Within HSE06 + transition-state theory with r2SCAN prefactors, interstitial H in amorphous In-Ga-Zn oxide (In:Ga:Zn = 3:2:1) (mean over samples) (remark: a learned potential made the glass; the activation energy is too high, to judge by measurements) is found to have a log10 of the defect's diffusivity in cm²/s (at 100 °C, Fermi level at the conduction band minimum, with trapping at charge -1) of -17.4, a log10 of the defect's diffusivity in cm²/s (at 200 °C, Fermi level at the conduction band minimum, with trapping at charge -1) of -14.0, a log10 of the defect's diffusivity in cm²/s (at 300 °C, Fermi level at the conduction band minimum, with trapping at charge -1) of -11.8 and a log10 of the defect's diffusivity in cm²/s (at 400 °C, Fermi level at the conduction band minimum, with trapping at charge -1) of -10.2. Within r2SCAN+rVV10, the etch step (*Si)SiH3 → *SiH + SiH2(g) (SiH2 leaving) on Si(111) with one H on each top Si atom (1.15 nm² surface cell) (remark: a structure isn't fully relaxed) is found to have a zero-point correction to the reaction energy (to the separated products) of -0.15 eV. Within r2SCAN ΔSCF on r2SCAN+rVV10 geometries, a C atom (bonded to O and 2 C; one of 2 alike) of intact adsorbed hexafluoroacetylacetone (enol) on surface-fluorinated (-111)-oriented monoclinic HfO2 (fluorine areal density 18.3 nm⁻²) (0.76 nm⁻² coverage) (remark: not checked against measurements; the surface is metastable, as it has a lower form; a bond of the surface opens) is found to have a core-level C 1s binding-energy shift (relative to C bonded to O and 2 C in gaseous Hhfac, 1.31, 1.36 and 1.52 Å from its heavy neighbours) of 0.09 eV, an initial-state part of the C 1s shift (relative to C bonded to O and 2 C in gaseous Hhfac, 1.31, 1.36 and 1.52 Å from its heavy neighbours) of 1.21 eV and a final-state (screening) part of the C 1s shift (relative to C bonded to O and 2 C in gaseous Hhfac, 1.31, 1.36 and 1.52 Å from its heavy neighbours) of -1.12 eV. RhCl(PF3)2 + CH3 → Rh(PF3)2 + CH3Cl (abstraction, gas phase) was studied in ωB97M-V//ωB97X-D3(BJ) (remark: this method missed its lab check on transition metals' reaction enthalpies), where its reaction enthalpy at 298 K equals -2.2 kJ/mol, its Gibbs energy of reaction at 100 °C and 1 bar equals -8.0 kJ/mol, its Gibbs energy of reaction at 200 °C and 1 bar equals -9.5 kJ/mol, its Gibbs energy of reaction at 300 °C and 1 bar equals -10.9 kJ/mol and its Gibbs energy of reaction at 400 °C and 1 bar equals -12.1 kJ/mol.